DFT results

PBEsol gives WRh2Cu (I4/mmm) a volume of 13.5 Å³/atom. PBEsol+DMFT predicts that CrFeIr6 (P4/mmm) (superlattice period 1 + 1) has a largest lasting moment of a d shell in the paramagnet of 1.688 μB, a largest instantaneous moment of a d shell of 2.329 μB and a mass enhancement of the quasiparticles of 1.960. optPBE-vdW gives CoMoAs2 (P63/mmc) an energy of formation of -0.23 eV/atom. MS0 predicts that Ir3Ni2 (R-3m) (remark: doubtful: it includes the strain energy of another functional's geometry) has an energy of formation of -0.01 eV/atom.